Calculated properties

[DFT (r2SCAN)] intermetallic ScPd3Au2 (Cmmm): mean Bader basin volume (Sc) = 9.8 Å³, mean Bader basin volume (Pd) = 16.8 Å³, mean Bader basin volume (Au) = 18.8 Å³
[DFT (r2SCAN)] KSr2IrH8 (P-3m1): mean Bader basin volume (K) = 20.2 Å³, mean Bader basin volume (Sr) = 19.4 Å³, mean Bader basin volume (Ir) = 19.4 Å³, mean Bader basin volume (H) = 10.2 Å³
[DFT (r2SCAN)] Ag4In5Ga2 (P-1): mean Bader basin volume (Ag) = 20.5 Å³, mean Bader basin volume (In) = 22.9 Å³, mean Bader basin volume (Ga) = 17.6 Å³
[DFT (r2SCAN)] Ti3AlC4 (Pm-3m): mean Bader basin volume (Ti) = 7.7 Å³, mean Bader basin volume (Al) = 3.8 Å³, mean Bader basin volume (C) = 13.3 Å³
[DFT (r2SCAN)] neodymium cobalt germanide NdCoGe2 (Cmcm): mean Bader basin volume (Nd) = 19.6 Å³, mean Bader basin volume (Co) = 14.2 Å³, mean Bader basin volume (Ge) = 20.1 Å³
[DFT (r2SCAN)] LiWSbO6 (Pbcn): mean Bader basin volume (Li) = 3.2 Å³, mean Bader basin volume (W) = 9.4 Å³, mean Bader basin volume (Sb) = 8.9 Å³, mean Bader basin volume (O) = 13.4 Å³
[r2SCAN+rVV10] cesium calcium ytterbium phosphide Cs2CaYbP2 (P-4m2): mean Bader basin volume (Cs) = 40.3 Å³, mean Bader basin volume (Ca) = 14.9 Å³, mean Bader basin volume (Yb) = 19.4 Å³, mean Bader basin volume (P) = 43.5 Å³
[r2SCAN+U] Ruddlesden–Popper Sr3V2O7: mean Bader basin volume (Sr) = 15.9 Å³, mean Bader basin volume (V) = 6.7 Å³, mean Bader basin volume (O) = 12.9 Å³